Calculated properties

Calculations on Ge2 Hf6 Ni1 (P6̄2m) (+1% [0001] uniaxial strain) with DFT (LDA) yield a near-Fermi-level density of states (DOS, window half-width ≈ 0.2 eV) of 0.951 states/eV per atom, a strain energy Es of 0.878 meV/atom and an axial stress under uniaxial loading (tensile positive) of 0.947 GPa.
With mBEEF, we obtain for As1 Ba1 Sb1 (P2₁/m) an atomic volume of 32.8 Å^3/atom.